shandite Co3In2S2; LDA (remark: doubtful: it includes the strain energy of another functional's geometry); ΔH_f: -0.45 eV atom⁻¹